First-principles data

[CCSD(T)//ωB97X-D3(BJ)] dissociative ionization channel e⁻ + GaH3(CO)(g) → GaH3⁺(g, loosely bound fragments) + CO(g) + 2 e⁻ (remark: not checked against measurements): thermochemical threshold energy at 0 K = 10.57 eV
[CCSD(T)//ωB97X-D3(BJ)] gas-phase dissociative ionization e⁻ + AlMe2(AsH3) → AlMe2 + AsH3⁺ + 2 e⁻ (remark: not checked against measurements): thermochemical threshold energy at 0 K = 9.98 eV
[PBE0-D3(BJ)//ωB97X-D3(BJ)] gas-phase dissociative ionization e⁻ + EtCOOH → CH3CH2CO2 + H⁺ + 2 e⁻, parent molecule: propionic acid: thermochemical threshold energy at 0 K = 18.08 eV
[r2SCAN-D4//ωB97X-D3(BJ)] dissociative ionization of gaseous Cu(PF3) by electron impact yielding Cu⁺ + PF3 + 2 e⁻ (remark: not checked against measurements): thermochemical threshold energy at 0 K = 8.96 eV
[PBE0-D3(BJ)//ωB97X-D3(BJ)] dissociative ionization of gaseous SF2Cl into SF2 + Cl⁺ + 2 e⁻ by electron impact (remark: not checked against measurements): thermochemical threshold energy at 0 K = 14.33 eV
[ωB97M-V//ωB97X-D3(BJ)] RuF⁻ + F dissociation channel of electron attachment to an isolated RuF2 molecule (remark: not checked against measurements): thermochemical threshold energy at 0 K = 3.91 eV
[B2GP-PLYP-D3(BJ)//ωB97X-D3(BJ)] fragmentation of gaseous CH2(SiH3)2 into CH2SiH3 and SiH3⁻ upon electron capture, parent molecule: 1,3-disilapropane (remark: not checked against measurements): thermochemical threshold energy at 0 K = 2.43 eV
[ωB97M-V//ωB97X-D3(BJ)] gas-phase dissociative ionization e⁻ + GeCl3(OMe) → GeCl3⁺ + OCH3 + 2 e⁻ (remark: not checked against measurements): thermochemical threshold energy at 0 K = 12.06 eV
[PBE0-D3(BJ)//ωB97X-D3(BJ)] electron-impact polar dissociation of MnI gas to I⁻ + Mn⁺ (remark: not checked against measurements): thermochemical threshold energy at 0 K = 6.68 eV
[ωB97M-V//ωB97X-D3(BJ)] formation of the SnCl3(OH2)⁺/Cl⁻ ion pair in electron collisions with free SnCl4(OH2) molecules (remark: not checked against measurements): thermochemical threshold energy at 0 K = 7.24 eV
[ωB97M-V//ωB97X-D3(BJ)] gas-phase dissociative electron attachment e⁻ + n-C6H14 → nPr⁻ + nPr, parent molecule: hexane (remark: not checked against measurements): thermochemical threshold energy at 0 K = 3.80 eV
[B2GP-PLYP-D3(BJ)//ωB97X-D3(BJ)] gas-phase dissociative ionization e⁻ + AlMe3(NCMe) → AlMe3 + MeCN⁺ + 2 e⁻, NCMe: acetonitrile (remark: not checked against measurements): thermochemical threshold energy at 0 K = 12.80 eV
[B2GP-PLYP-D3(BJ)//ωB97X-D3(BJ)] gas-phase dissociative electron attachment e⁻ + SnH2(NMe2)2 → SnH(NMe2)2⁻ + H (remark: not checked against measurements): thermochemical threshold energy at 0 K = 0.86 eV
[r2SCAN-D4//ωB97X-D3(BJ)] gas-phase reaction e + OsBr → Br⁺ + Os + 2e (remark: not checked against measurements; includes a large, rough spin-orbit shift): thermochemical threshold energy at 0 K = 15.22 eV
[ωB97M-V//ωB97X-D3(BJ)] the gas-phase dissociative electron attachment e⁻ + FeCpH(CO) → FeH(CO)⁻ + Cp (remark: not checked against measurements; spin-contaminated): thermochemical threshold energy at 0 K = 2.29 eV
[ωB97M-V//ωB97X-D3(BJ)] SF⁻ + Cl dissociation channel of electron attachment to an isolated SFCl molecule (remark: not checked against measurements): thermochemical threshold energy at 0 K = 0.61 eV
[B2GP-PLYP-D3(BJ)//ωB97X-D3(BJ)] gas-phase dissociative electron attachment e⁻ + GeMe2(OH)2 → GeMe2(OH) + OH⁻ (remark: not checked against measurements): thermochemical threshold energy at 0 K = 2.87 eV
[B2GP-PLYP-D3(BJ)//ωB97X-D3(BJ)] gas-phase dissociative electron attachment e⁻ + WCl5(NCMe) → WCl5⁻ + MeCN, NCMe: acetonitrile (remark: not checked against measurements): thermochemical threshold energy at 0 K = -2.36 eV
[ωB97M-V//ωB97X-D3(BJ)] gas-phase dissociative ionization e⁻ + SiH(OEt)3 → SiH(OEt)2 + OEt⁺ (rearranged) + 2 e⁻ (remark: not checked against measurements): thermochemical threshold energy at 0 K = 11.50 eV
[PBE0-D3(BJ)//ωB97X-D3(BJ)] gas-phase dissociative electron attachment e⁻ + InMe(NHtBu) → InMe + NHtBu⁻ (remark: not checked against measurements): thermochemical threshold energy at 0 K = 0.74 eV
[r2SCAN-D4//ωB97X-D3(BJ)] gas-phase ion-pair formation e⁻ + GaH2Ph → GaH2⁺ + Ph⁻ + e⁻ (remark: not checked against measurements): thermochemical threshold energy at 0 K = 9.76 eV
[r2SCAN-D4//ωB97X-D3(BJ)] the gas-phase dissociative ionization e⁻ + AlH(CF3) → Al(CF3) + H⁺ + 2 e⁻ (remark: not checked against measurements): thermochemical threshold energy at 0 K = 15.73 eV
[r2SCAN-D4//ωB97X-D3(BJ)] formation of the GeH(AsH3)⁺/H⁻ ion pair in electron collisions with free GeH2(AsH3) molecules (remark: not checked against measurements): thermochemical threshold energy at 0 K = 9.10 eV
[ωB97M-V//ωB97X-D3(BJ)] gas-phase dissociative electron attachment e⁻ + HNEtMe → C2H5⁻ + NHMe, parent molecule: ethylmethylamine (remark: not checked against measurements): thermochemical threshold energy at 0 K = 3.68 eV